Calculated properties

* gaseous In(hmds), name: (bis(trimethylsilyl)amido)indium: G0W0@ωB97X-D3(BJ)//ωB97X-D3(BJ) (remark: not checked against measurements) IE of occupied level 8, numbered from the top with degenerate levels merged 13.4 eV, IE of occupied level 9, numbered from the top with degenerate levels merged 13.9 eV, IE of occupied level 10, numbered from the top with degenerate levels merged 14.2 eV, IE of occupied level 11, numbered from the top with degenerate levels merged 14.5 eV, IE of occupied level 12, numbered from the top with degenerate levels merged 14.9 eV, IE of occupied level 13, numbered from the top with degenerate levels merged 16.0 eV
* gaseous AlCl2(NCO), name: dichloro(isocyanato)aluminium: G0W0@ωB97X-D3(BJ)//ωB97X-D3(BJ) (remark: not checked against measurements) IE of occupied level 8, numbered from the top with degenerate levels merged 17.5 eV, IE of occupied level 9, numbered from the top with degenerate levels merged 19.1 eV, IE of occupied level 10, numbered from the top with degenerate levels merged 25.6 eV, IE of occupied level 11, numbered from the top with degenerate levels merged 29.2 eV, IE of occupied level 12, numbered from the top with degenerate levels merged 34.3 eV
* gaseous Zn(SMe)2, name: bis(methanethiolato)zinc: G0W0@ωB97X-D3(BJ)//ωB97X-D3(BJ) (remark: not checked against measurements) IE of occupied level 8, numbered from the top with degenerate levels merged 17.1 eV, IE of occupied level 9, numbered from the top with degenerate levels merged 17.5 eV, IE of occupied level 10, numbered from the top with degenerate levels merged 20.0 eV, IE of occupied level 11, numbered from the top with degenerate levels merged 20.5 eV, IE of occupied level 12, numbered from the top with degenerate levels merged 24.0 eV
* gaseous MgEt(OH), name: ethyl(hydroxo)magnesium: G0W0@ωB97X-D3(BJ)//ωB97X-D3(BJ) (remark: not checked against measurements) IE of occupied level 8, numbered from the top with degenerate levels merged 19.6 eV, IE of occupied level 9, numbered from the top with degenerate levels merged 23.5 eV, IE of occupied level 10, numbered from the top with degenerate levels merged 29.1 eV
* gaseous ZnMe(tBu), name: (tert-butyl)(methyl)zinc: G0W0@ωB97X-D3(BJ)//ωB97X-D3(BJ) (remark: not checked against measurements) IE of occupied level 8, numbered from the top with degenerate levels merged 15.2 eV, IE of occupied level 9, numbered from the top with degenerate levels merged 16.1 eV, IE of occupied level 10, numbered from the top with degenerate levels merged 16.5 eV, IE of occupied level 11, numbered from the top with degenerate levels merged 17.9 eV, IE of occupied level 12, numbered from the top with degenerate levels merged 21.6 eV, IE of occupied level 13, numbered from the top with degenerate levels merged 22.0 eV
* gaseous Mg(tBu)Cl, name: (tert-butyl)chloromagnesium: G0W0@ωB97X-D3(BJ)//ωB97X-D3(BJ) (remark: not checked against measurements) IE of occupied level 8, numbered from the top with degenerate levels merged 15.5 eV, IE of occupied level 9, numbered from the top with degenerate levels merged 17.8 eV, IE of occupied level 10, numbered from the top with degenerate levels merged 22.2 eV, IE of occupied level 11, numbered from the top with degenerate levels merged 23.8 eV, IE of occupied level 12, numbered from the top with degenerate levels merged 24.9 eV
* gaseous GeF4(NH3), name: amminetetrafluorogermanium: G0W0@ωB97X-D3(BJ)//ωB97X-D3(BJ) (remark: not checked against measurements) IE of occupied level 8, numbered from the top with degenerate levels merged 20.1 eV, IE of occupied level 9, numbered from the top with degenerate levels merged 30.5 eV, IE of occupied level 10, numbered from the top with degenerate levels merged 36.1 eV, IE of occupied level 11, numbered from the top with degenerate levels merged 36.9 eV
* gaseous SnBrI, name: bromoiodotin: G0W0@ωB97X-D3(BJ)//ωB97X-D3(BJ) (remark: not checked against measurements) IE of occupied level 8, numbered from the top with degenerate levels merged 23.7 eV